Calculated properties

With r2SCAN, we obtain for Ag2 Se3 Zr1 (P1, no. 1) a distance to the next valence band of 0.15 eV. With r2SCAN, we obtain for V4Co5Sb5 (I-4) a distance to the next valence band of 0.01 eV. Calculations on Bi2 In1 Nb1 O7 (Imma, no. 74) with r2SCAN yield a distance to the next valence band of 0.03 eV. With r2SCAN+rVV10, we obtain for Ba8 Cl4 P3 Rh1 (R3̄m, no. 166) a distance to the next valence band of 0.04 eV. Calculations on ordered RbI₀.₂₅Br₀.₇₅ (Cmmm, no. 65) with r2SCAN+rVV10 yield a distance to the next valence band of 0.06 eV. Calculations on Ba4 C1 Ca1 Cu2 O9 (Amm2, no. 38) with r2SCAN (remark: Its Cu is formally divalent, but has no moment here. Opposed spins weren't tried, and may lie lower and have a far wider gap, so this state and its values may be false) yield a distance to the next valence band of 0.03 eV. Calculations on La2 Na1 Pa1 S6 (R3, no. 146) with r2SCAN+rVV10 yield a distance to the next valence band of 0.02 eV. With r2SCAN, we obtain for F7 Fr3 Th1 (Cm, no. 8) a distance to the next valence band of 0.00 eV.